DFT results

BaI2 (barium iodide) in I4/mmm | rVV10 | theoretical bandgap energy 3.25 eV
La3O2S in P-3m1 | r2SCAN+rVV10+SOC | volume 19.4 Å3/atom
YGa6AlN8 in P-42m | HISS+SOC | theoretical bandgap energy 3.91 eV
AgCu2PS4 in Pmn2_1, uniaxial strain ε = +2.4% along [010] | DFT (PBEsol) | frequency of the lowest Γ-point optical mode (negative values denote imaginary frequencies) 43.81 1/cm
RaAl2Br6 in R3 | HSE06+D3(BJ) | theoretical bandgap energy 4.29 eV
BaTe (barium telluride) in P6_3/mmc | DD-RSH-CAM | theoretical bandgap energy 2.36 eV
CsAuF6 (cesium hexafluoroaurate) in R-3m | r2SCAN meta-GGA | frequency of the lowest Γ-point optical mode (negative values denote imaginary frequencies) -42.51 1/cm | mean high-frequency relative permittivity 2.366 | orientationally averaged refractive index in the long-wavelength limit 1.538 | Δn (ne − no) 0.018
TiPd2 in I4/mmm, uniaxial strain ε = -1% along [001] | HSE06 hybrid DFT | electronic DOS in a window of about ±0.2 eV centered on the Fermi energy 0.469 states/eV per atom | average band velocity magnitude at EF 3.894 10⁵ m/s | E(ε) − E(0) 0.635 meV/atom | stress along the uniaxial loading direction (positive for tension) -1.301 GPa
CdHg2Zn3Se6 in Pmm2 | DFT (PBEsol) | ΔHf -0.48 eV/atom
HfRhP in F-43m | DFT-LDA | bulk modulus B0 192 GPa
Ga7AlN5As3 in P3m1, -1.5% biaxial strain in the (0001) plane | DFT (PBEsol) | volume 14.7 Å3/atom
YBi3S4Se2 in Pm | rVV10 | directionally averaged hole effective mass (harmonic mean) 0.421 m₀ | polycrystalline shear modulus in the Voigt-Reuss-Hill approximation 19.72 GPa | Young's modulus (Voigt–Reuss–Hill average) 50.08 GPa | maximum phonon frequency at Γ (simulation cell) 248.9 1/cm | Bi2S2Se–Y2S2Se mixing energy (R-3m endmembers as reference) 4.660 meV/atom | Hill-averaged Poisson ratio 0.270
Sr6SiGeO2 in Imm2 | DFT (PBEsol) (remark: without LO-TO splitting) | maximum zone-center phonon frequency (no LO-TO splitting) 345 1/cm
In2Au3P5 in R3m | DFT (PBEsol) | electronic DOS in a window of about ±0.2 eV centered on the Fermi energy 0.532 states/eV per atom
LiZrIrSi in F-43m | HSE06 hybrid DFT | frequency of the lowest Γ-point optical mode (negative values denote imaginary frequencies) 196.3 1/cm
SrIrZn2 in R3m | DFT (PBEsol) | room-temperature resistivity 31.0 μΩ·cm
Li2HfCl6 (lithium hafnium chloride) in R-3 | r2SCAN+rVV10 | directionally averaged hole effective mass (harmonic mean) 1.391 m₀
Y5Co4Cu in P4/mmm | DFT (PBEsol) | bulk modulus B0 91 GPa
Zr2Pd4HgAu in Cmmm | DFT (PBEsol) | ΔHf -0.68 eV/atom
SnHfSi2O8 in C2/m | DFT (PBEsol) | volume 10.0 Å3/atom
K3AlP2 in Ibam | HSE06 hybrid DFT (remark: without LO-TO splitting) | maximum zone-center phonon frequency (no LO-TO splitting) 376 1/cm
PtAl in P3m1 | WC | volume 15.2 Å3/atom
Na2LiSbSe4 in I-4 | DFT-LDA (remark: doubtful: it relaxed to a cell whose proportions differ from the given one's by over 8%; without LO-TO splitting) | maximum zone-center phonon frequency (no LO-TO splitting) 385 1/cm
LiCaAs in P-6m2 | r2SCAN meta-GGA | density ρ 3.139 g/cm^3 | average nearest-neighbour interatomic distance 2.709 Å | a-axis lattice constant 4.264 Å | cell length c 4.095 Å | average of the 12 shortest interatomic distances from the Ca site 3.202 Å
NbAsP in C2/m, shear strain of +3.6% between the [001] and [010] directions | DFT (PBEsol) | E(ε) − E(0) 7.361 meV/atom | shear component of the stress tensor 3.916 GPa
GaPOS3 in P1, uniaxial strain ε = -2.4% along [001] | SevenNet-0 (machine-learned potential) | volume 21.3 Å3/atom
Sc2CdSe4 in Fd-3m | GLLB-SC | theoretical minimum direct band gap 1.382 eV
ZrNbRe2 in P4/mmm, shear strain of +3.38% between the [100] and [001] directions | HSEsol (remark: without LO-TO splitting) | maximum zone-center phonon frequency (no LO-TO splitting) 299 1/cm
Sb2SO6 in C2/c, -1.5% isotropic strain within the (010) plane | mBEEF | theoretical minimum direct band gap 3.704 eV
SnPbGe4S2Te4 in Cm, +3% isotropic strain within the (001) plane | MS0 | theoretical minimum direct band gap 0.676 eV
Zn2PtAg in P4/mmm | DFT (PBEsol) | volume 14.6 Å3/atom
CdGdPtGe2 in I-4m2 | DFT (PBEsol) | density ρ 10.57 g/cm^3 | average nearest-neighbour interatomic distance 2.638 Å | a-axis lattice constant 4.179 Å | cell length c 10.97 Å | average of the 8 shortest interatomic distances from the Cd site 2.776 Å